## Q³ α-cristobalite SiO2(101) surface (4.9 SiOH nm⁻²), band of the O-H stretch of weakly hydrogen-bonded OH bonded to Si (the lower in wavenumber of 2 such; one mode per cell) at the reacting site before the step O-SiMe3* + SiCl4 → O-SiCl3* + SiMe3Cl (earlier: SiMe3(NMe2) binds at O-H and loses NMe2 as HNMe2), in-plane cell area of 1.6 nm²
PBEsol results
d_avg of the bonds involved in the stretching mode: 0.984 Å

## OH-terminated amorphous InGaZnO4 (6.9 OH nm⁻²), band of the O-H stretch of weakly hydrogen-bonded OH bonded to Ga (one mode per cell) at the reacting site before the step O-H* + SiH3(NiPr2) → O-SiH3* + HNiPr2, in-plane cell area of 1.2 nm²
rev-vdW-DF2 results
remark: one small patch, and a learned potential made the glass
d_avg of the bonds involved in the stretching mode: 0.974 Å

## amorphous Si3N4 with 4.3 F and 4.3 NH per nm², band of the N-H stretch of NH bonded to two Si (2 modes per cell), in-plane cell area of 1.2 nm²
r2SCAN+rVV10 results
remark: one small patch, and a learned potential made the glass
d_avg of the bonds involved in the stretching mode: 1.010 Å
Cartesian interatomic force constant along the bond: 43.0 eV/Å²

## clean silicon (100) surface with p(2×2) dimer buckling, band of the symmetric C-H stretch of CH3 bonded to N (5 modes per cell) at the reacting site after the step HfCp(NMe2)3 → Hf(C5H5)(NMe2)2* + NMe2*, in-plane cell area of 1.2 nm²
r2SCAN+rVV10 results
remark: the product may have lower forms
d_avg of the bonds involved in the stretching mode: 1.098 Å
Cartesian interatomic force constant along the bond: 28.2 eV/Å²